Simulation summary

| compound | symmetry | system | functional | remark | result |
|---|---|---|---|---|---|
| MoVPt2Se8 | P2 | - | rev-vdW-DF2 | - | volume 21.0 A^3/atom |
| ScTaFe4 | F-43m | Nb substituting for Ta, 1 in 4 | HSE06 hybrid DFT | - | ΔE_sub 0.02 eV |
| tetragonal PdRh4V5 | P4/mmm, tetragonal | - | OFR2 | doubtful: it includes the strain energy of another functional's geometry | formation energy per atom -0.34 eV/atom |
| hexagonal Ni6ZrSi4 | P-6m2, hexagonal | - | PET-OMat-S (machine-learned potential) | - | formation energy per atom -0.67 eV/atom |
| (100)-oriented tetragonal La2SrS2F4 surface | I4/mmm, tetragonal | 8.0 Å thick film | r2SCAN+SOC | - | conduction band minimum below the vacuum level 2.25 eV |
| hexagonal W3NbS6Se2 | P-6m2, hexagonal | neutral native W interstitial, 36 atoms/cell | r2SCAN+rVV10 | - | max. displacement of host atoms 1.401 Å |
| (110)-oriented cubic Rh2MnSc surface | Fm-3m, cubic | 4.4 Å thick film | HSE06 hybrid DFT | doubtful | spin polarization near the Fermi level -22.99 % |
| YAu3Ga2 | P-1 | neutral Ga interstitial, 24-atom cell, from the pure elements | PET-MAD-S 1.6 (machine-learned potential) | - | E_f 0.56 eV |
| (11-20)-oriented trigonal ordered Sc0.25In0.25Al0.5N surface | P3m1, trigonal | 6.6 Å thick film | HSEsol | - | conduction band minimum below the vacuum level 2.96 eV |
| (110)-oriented orthorhombic CdCa2As2 surface | Cmc2_1, orthorhombic | 12.4 Å thick film | HSEsol | - | IP 3.60 eV |
| trigonal Cu4Ti3Ge2 | P31m, trigonal | neutral Cu-on-Ti antisite, 27-atom cell, chemical potentials of the pure elements | DFT (PBEsol) | - | E_f 1.94 eV |
| (010)-oriented monoclinic PdFe3Mn2 surface | C2/m, monoclinic | 7.0 Å thick film | r2SCAN meta-GGA | doubtful | vacuum work function 4.24 eV |
| hexagonal Ti4SiC2S | P-6m2, hexagonal | - | HSEsol | - | average DOS within approximately ±0.2 eV of the Fermi level 0.308 states/eV per atom |
| HgSbTeI | Cm | (010) surface, 6.4 Å film | HSE06 hybrid DFT | - | average nearest-neighbor distance 2.755 Å; slab thickness between the outermost nuclei 4.775 Å; minimum nearest-neighbour distance 2.699 Å |
| monoclinic Hf2TeS3Cl4 | Cm, monoclinic | - | r2SCAN+D3(BJ) | - | volume 24.3 A^3/atom |
| A15 V3Sb | - | substitutional Pb impurity at the Sb site, 1 of 8 replaced | HSE06 hybrid DFT | - | ΔE_sub 1.87 eV |
| K2MnGeF6 | R-3 | (10-10) surface, 7.0 Å film | HSE06 hybrid DFT | - | calculated energy band gap 4.71 eV |
| tetragonal Pd4W | I4/m, tetragonal | - | MACE-MPA-0 (machine-learned potential) | - | volume 15.2 A^3/atom |
| monoclinic NiY2Si2 | C2/m, monoclinic | - | SevenNet-l3i5 (machine-learned potential) | without LO-TO splitting | highest optical phonon frequency at Γ 320 1/cm |
| monoclinic LuYGe2O7 | C2, monoclinic | - | SG4 | - | calculated maximum bandgap in the neighbourhood of the Fermi energy 3.950 eV; calculated highest occupied to lowest unoccupied eigenvalue gap 3.950 eV |
| (100)-oriented tetragonal Zn3BeTe4 surface | I-42m, tetragonal | 8.9 Å thick film | r2SCAN meta-GGA | - | specific surface energy 0.91 J m-2 |
| (010)-oriented orthorhombic ordered Cd0.5Zn0.5O surface | Pna2_1, orthorhombic | 6.9 Å thick film | MACE-MPA-0+D3(BJ) (machine-learned potential) | - | specific surface energy 1.03 J m-2 |
| Sr2Pt8SbP11 | P1 | - | TPSS | doubtful: it includes the strain energy of another functional's geometry | formation energy per atom -0.68 eV/atom |
| AuCuZn2 | Pmmn | Co substituting for Cu, 1 in 8 | MACE-MPA-0 (machine-learned potential) | - | ΔE_sub 0.46 eV |